Calculated properties

ZnAl$_4$As$_4$S in R3m, rhombohedral, -2.4% biaxial strain in the (0001) plane by r2SCAN meta-GGA → reciprocal of the direction-averaged inverse hole effective mass 0.346 m_0, energy difference ΔE with respect to the unstrained lattice 14.01 meV per atom, average in-plane stress (σ$_{xx}$ + σ$_{yy}$)/2 (tensile > 0) -4.337 GPa